{"formula": "PbSnTe₂", "case": "(110) thin film, around 10 Å thick, {100} surface in the parent cubic setting", "xc": "HSE06@PBE", "calculated minimum vertical band gap [eV]": 0.495}
{"formula": "AlAs", "case": "(110)-oriented surface, 18.2-Å-thick slab", "expt.": "bulk AlAs (F-43m): smallest direct gap 3.13 eV", "xc": "DFT (PBE)", "calculated minimum vertical band gap [eV]": 1.555}
{"formula": "Ga₃PAs₂", "sg": "P6₃mc", "case": "(101̄0)-oriented surface, 6.8-Å-thick slab", "xc": "HSE06@PBE", "calculated minimum vertical band gap [eV]": 1.824}
{"formula": "PbSb₂Te₄", "sg": "R3̄m", "case": "nanosheet, 2L", "xc": "rev-vdW-DF2", "calculated minimum vertical band gap [eV]": 0.386}